Within PBEsol, InAlSTe [Pm] (-1% biaxial strain in the (001) plane) is found to have an a-axis lattice constant of 4.642 Å, a lattice parameter b of 3.999 Å, a length of lattice vector c of 10.83 Å, a crystal density of 4.980 g/cm^3, an average nearest-neighbour interatomic distance of 2.547 Å and a shortest Al–neighbor distance in the first coordination shell of 2.306 Å.
Within HSE06, InAu6 [P4/mmm, no. 123] is found to have a ΔHf of 0.0 eV/atom.
Mg2ScCu3 [P4/mmm] was studied in HSE12, where its lowest optical-branch frequency at the BZ center (negative for an imaginary mode) equals 93.11 cm-1.
SrAg2S2 [P-3m1] was studied in PBEsol, where its volume per atom equals 21 Å³/atom.
Within HSE06, HfNa2BaSe3S [Cm, no. 8] (remark: doubtful: it includes the strain energy of another functional's geometry) is found to have a ΔHf of -1.6 eV/atom.
Within AM05, Al5P3Bi2 [R3m, no. 160] (remark: doubtful: it includes the strain energy of another functional's geometry) is found to have a ΔHf of -0.1 eV/atom.
SnGaFe [F-43m, no. 216] was studied in r²SCAN (remark: not the ground state; doubtful), where its lowest optical-branch frequency at the BZ center (negative for an imaginary mode) equals 153.0 cm-1.
ZrHf4S6Se4 [P3m1, no. 156] was studied in PBEsol+SOC, where its calculated min. direct gap equals 1.072 eV.
VGdO4 [P4/nbm, no. 125] (-3% uniaxial strain along [110], other dimensions held) was studied in HSE06, where its lowest optical-branch frequency at the BZ center (negative for an imaginary mode) equals 107.6 cm-1.
Within PBEsol, Zn3MgS3Te [P3m1, no. 156] is found to have a ΔHf of -0.8 eV/atom.
Within MACE-MPA-0+D3(BJ) (machine-learned potential), BiBa2SbO5 [P21, no. 4] is found to have an isotropic aggregate VS of 1.925 km s⁻¹ and a Debye temperature from elastic constants of 242.5 K.
Bi4Se3O4 [Amm2, no. 38] (-3.6% biaxial strain in the (010) plane) was studied in HSE06 (remark: without LO-TO splitting), where its highest phonon wavenumber at q = 0 (without LO–TO splitting) equals 438 cm-1.